DFT results

## Al₇BN₈ (Cm), Re_B, ordered phase of the alloy
r2SCAN results
remark: this charge state isn't settled
QTAIM charge of the Re atom with the defect in the -1 charge state: 0.87 e